{"compound": "As1 Bi3 Se3", "space_group": "#11", "method": "phonons at Γ and the response to a field (r2SCAN)", "static permittivity, as AMSET was given it": 103.7, "polar phonon's effective energy [meV]": 17}
{"compound": "Ga4 Se7 Sn1", "space_group": "#7", "method": "phonons at Γ and the response to a field (r2SCAN+rVV10)", "static permittivity, as AMSET was given it": 15.0, "polar phonon's effective energy [meV]": 14}
{"compound": "B1 Cu2 In1 S4", "space_group": "#82", "method": "phonons at Γ and the response to a field (r2SCAN)", "static permittivity, as AMSET was given it": 10.3, "polar phonon's effective energy [meV]": 34}
{"compound": "Nb2 S9", "space_group": "#2", "method": "phonons at Γ and the response to a field (r2SCAN+rVV10)", "static permittivity, as AMSET was given it": 7.2, "polar phonon's effective energy [meV]": 23}